First-principles data

When triclinic BaLa7Mg5Nb3O24 in P1, triclinic is calculated with HSE06, the magnetic moment per atom is 0.00 μB per atom.
When orthorhombic La3Pt2Cu in Pnma, orthorhombic is calculated with r²SCAN+rVV10 (remark: the magnetic order is undecided), the magnetic moment per atom is 0.04 μB per atom.
When CoIr in Pmma is calculated with r²SCAN, the magnetic moment per atom is 0.00 μB per atom.
When monoclinic Sr3NbO6 in P2_1/c, monoclinic is calculated with r²SCAN (remark: the magnetic order is undecided), the magnetic moment per atom is 0.10 μB per atom.